a-In-Zn-O (cation ratio In:Zn = 5:1), In atom (bonded to 6 O; 2.59 Å from the defect) at interstitial H (charge +1; as a hydroxyl; nearest metals In at 2.5 Å, In at 2.6 Å, In at 2.7 Å, In at 2.8 Å and Zn at 2.9 Å) by HSE06 on r²SCAN geometries (remark: such values missed their lab check, which had only other elements; a learned potential made the glass) -> ¹¹⁵In quadrupolar coupling constant C_Q 103 MHz